First-principles data

| Compound | Space group | Case | Functional | Mean nearest-neighbour distance [angstrom] | Slab thickness between the outermost nuclei [angstrom] | Minimum nearest-neighbour distance [angstrom] |
|---|---|---|---|---|---|---|
| SiC | P3m1 | (11-20) surface, 6.2 Å film | GGA-PBEsol | 1.714 | 4.745 | 1.354 |